DFT results

compound	space group	case	functional	remark	result
hexagonal MgPbS<sub>2</sub>	P-6m2	-	PBE	doubtful	density of states within about 0.2 eV of the Fermi energy 0.151 states/eV per atom
rhombohedral CsAgF<sub>2</sub>	R-3m	-	PBE0	-	theoretical bandgap 4.6 eV
trigonal Al<sub>3</sub>PAs<sub>2</sub>	P3m1	keeping the Ga<sub>3</sub>PAs<sub>2</sub> lattice	PBE	-	elastic tensor component C<sub>13</sub> 34.55 GPa; elastic tensor component C<sub>33</sub> 142.8 GPa; elastic tensor component C<sub>44</sub> 37.25 GPa; ν (Hill average) 0.251; longitudinal sound speed in the polycrystalline material 6.305 km s⁻¹; shear sound speed (polycrystalline) 3.635 km s⁻¹
hexagonal TiCoGe	P-62m	-	PBEsol	-	volume 13 A^3/atom